Simulation summary

Within RPBE, CuAu I (remark: not checked against measurements; the lattice has imaginary phonons at 295 K in one or more functionals) is found to have a resistivity–mean free path product for transport along a, constant-λ approximation of 7.91 ×10⁻¹⁶ Ω m², a c-axis ρ₀λ figure of merit in the constant-mean-free-path approximation of 9.27 ×10⁻¹⁶ Ω m² and a directionally averaged resistivity–mean free path product, constant-λ approximation of 8.32 ×10⁻¹⁶ Ω m². LiLaSn₂ (space group Cmcm) (r2SCAN-relaxed structure, c < a < b) was studied in DFT-HSE06, where its resistivity–mean free path product for transport along a, constant-λ approximation equals 24.4 ×10⁻¹⁶ Ω m², its (ρ₀λ)_b, constant mean free path equals 75.1 ×10⁻¹⁶ Ω m², its c-axis ρ₀λ figure of merit in the constant-mean-free-path approximation equals 26.0 ×10⁻¹⁶ Ω m² and its constant-mean-free-path ρλ (harmonic mean over the three principal axes) equals 32.4 ×10⁻¹⁶ Ω m². CaNi₂Si₂ (space group I4/mmm) was studied in DFT-HSE06 (remark: not checked against measurements; this method has a lower state, which isn't used), where its resistivity–mean free path product for transport along a, constant-λ approximation equals 8.83 ×10⁻¹⁶ Ω m², its c-axis ρ₀λ figure of merit in the constant-mean-free-path approximation equals 10.7 ×10⁻¹⁶ Ω m² and its directionally averaged resistivity–mean free path product, constant-λ approximation equals 9.38 ×10⁻¹⁶ Ω m². Within DFT-HSE06, Mg2Ni3P (space group R-3m) (r2SCAN structure) is found to have a resistivity–mean free path product for transport along a, constant-λ approximation of 15.4 ×10⁻¹⁶ Ω m², a c-axis ρ₀λ figure of merit in the constant-mean-free-path approximation of 6.93 ×10⁻¹⁶ Ω m² and a constant-mean-free-path ρλ (harmonic mean over the three principal axes) of 11.0 ×10⁻¹⁶ Ω m².